Simulation summary

1. rhombohedral scandium zinc silicide Sc4Zn3Si in R-3m: optPBE-vdW energy of formation -0.47 eV per atom
2. cubic La-Al compound La7Al in Fm-3m: HSE (remark: doubtful: it includes the strain energy of another functional's geometry) energy of formation -0.03 eV per atom
3. hexagonal calcium niobium selenide Ca4Nb2Se9 in P63/m: r²SCAN energy of formation -1.49 eV per atom
4. cubic sodium silver telluride NaAgTe in F-43m: r²SCAN energy of formation -0.59 eV per atom